DFT results

Within r2SCAN, the (001) surface plane of Ca₂Mg₂As₂O (I4/mmm, No. 139) is found to have an E_surf of 0.53 J/m2. The (0001) surface plane of Ti₂CH (R3̄m, No. 166) was studied in r2SCAN, where its E_surf equals 1.35 J/m2. The (201) surface of BiMg2O2(AsO4) (Cmcm) was studied in r2SCAN, where its E_surf equals 0.90 J/m2. The (10-11) surface of Ag2MgTe2 (P-3m1) was studied in r2SCAN+rVV10, where its E_surf equals 0.40 J/m2. The (101̄) surface plane of Sc₃MoN₄ (P2/c, No. 13) was studied in r2SCAN, where its E_surf equals 1.40 J/m2. The (011) surface plane of ThAuAl₂ (Cmcm, No. 63) was studied in r2SCAN, where its E_surf equals 1.18 J/m2. The (110) surface plane of Hf₃Si₂ (P4/mbm, No. 127) was studied in r2SCAN, where its E_surf equals 2.41 J/m2. Within r2SCAN, the (201) surface of Fe5Ni3 (P4/mmm) is found to have an E_surf of 2.26 J/m2.